Simulation summary

Compound & Symmetry & System & Functional & Remark & Result \\
\hline
ZnO & - & As on the Zn site, spin magnetic moments of 0 and 1 μB in charge states +3 and +2, respectively & HISS & one charge is never the lowest (negative U); such values missed their lab check & relaxation energy (charge +3, from the geometry of charge +2) 1.97 eV; Huang Rhys factor (charge +3, from the geometry of charge +2) 40; effective phonon energy (charge +3, along the +3/+2 configuration coordinate) 48 meV; effective phonon energy (charge +2, along the +3/+2 configuration coordinate) 36 meV; emission width at 0 K (hole capture at charge +2) 0.71 eV \\
beta-Si3N4 & P6_3/m & complex formed by H in an interstitial position and Mg on the Si site, N↑ − N↓ equivalent to 1 μB at q = 0 and 0 μB at q = -1, higher-lying local minimum at q = -1 & r2SCAN meta-GGA & from an extrapolated curve; such values missed their lab check & relaxation energy (charge 0, from the geometry of charge -1) 0.51 eV; Huang Rhys factor (charge 0, from the geometry of charge -1) 6.8 \\